RPBE-D3//r2SCAN+rVV10 run on ClF3 on free-standing monolayer MoS2 with 1/16 of the top-layer S atoms removed, coverage 0.72 per nm², reacted: split into F2Cl (unbound) and F (on Mo), 1 Cl-F bond opened (remark: not checked against measurements; other products may be lower) finished: E_ads for reactive adsorption from the gas phase (negative if exothermic) = -3.59 eV
vdW-DF2 run on SF6 adsorbed on bare Ru(0001), coverage 0.99 per nm², reacted: split into SF3 (on Ru) and 3 × F (on Ru), 3 S-F bonds opened (remark: the same calculation in r2SCAN+rVV10 missed its lab check; other products may be lower) finished: E_ads for reactive adsorption from the gas phase (negative if exothermic) = -4.53 eV
r2SCAN+rVV10 run on Pt(MeCp)Me3 adsorbed on bare NiSi(010), in the setting Pnma, whose b is the shortest axis, coverage 0.89 per nm², reacted: split into PtC8H13 (on Si) and CH3 (on Si), 1 Pt-C bond opened (remark: not checked against measurements; the thin slab distorts; the surface is metastable, as it has a lower form; other products may be lower) finished: E_ads for reactive adsorption from the gas phase (negative if exothermic) = -3.02 eV
ωB97M-V//r2SCAN+rVV10 run on CF3/α-cristobalite SiO2(101), surface groups: 2.4 OSiMe3 nm⁻² + 2.4 OH nm⁻², coverage 0.61 per nm², reacted: split into C2H3F2 (with CH3 from the surface, unbound) and F (on Si), 1 C-F bond opened (remark: not checked against measurements; one of several forms of this termination; other products may be lower) finished: E_ads for reactive adsorption from the gas phase (negative if exothermic) = -2.29 eV